Computed values

* clean NiAl(110) surface, Br atom (bonded to 2 Ni and Al of the surface) of reacted SiBr4 (split into Br3Si (on Al and Ni) and Br (on Al and Ni)), surface coverage 1.08 nm⁻²: r2SCAN+rVV10 (remark: other products may be lower) shortest Br–Ni_surf bond distance 2.52 Å, longest Br–Ni bond length to the surface 2.55 Å, r(Br_ads–Al_surf) 2.53 Å, height relative to the topmost heavy atom of the surface before adsorption 1.9 Å